bixbyite In2O3, Si–Mo defect pair (SiIn–MoIn), charge +2, spin 1, on the In site with 6 O at a mean 2.19 Å and the In site with 6 O at a mean 2.19 Å, about C1 symmetry, nucleus: In with 6 O at 2.15 to 2.37 Å, 3.3 Å from the atom with the most spin | DD-PBE0 on HSE06 geometries (remark: the isotropic part lacks core polarization) | indium-115 isotropic HFC constant: 160 MHz | axial component of the ¹¹⁵In hyperfine tensor, (A∥ − a_iso)/2: 1.74 MHz
InP, substitutional Ga impurity at the P site (GaP), charge 0, spin 1, about C3v symmetry, nucleus: In with 4 P at 2.55 to 2.56 Å, 6.55 Å from the atom with the most spin, mean of 3 alike | DD-PBE0 on HSE06 geometries (remark: the ground state is unsure; the isotropic part lacks core polarization) | indium-115 isotropic HFC constant: 11.9 MHz | axial component of the ¹¹⁵In hyperfine tensor, (A∥ − a_iso)/2: 2.17 MHz
InGaZnO4 (space group P2/m, monoclinic), Li–Al defect pair (LiZn–AlZn), Ga and Zn ordered in rows, charge +1, spin 1/2, about C1 symmetry, nucleus: In with 6 O at 2.15 to 2.26 Å, 3.12 Å from the atom with the most spin | DD-PBE0 on HSE06 geometries (remark: the isotropic part lacks core polarization) | indium-115 isotropic HFC constant: -15.3 MHz | axial component of the ¹¹⁵In hyperfine tensor, (A∥ − a_iso)/2: -0.53 MHz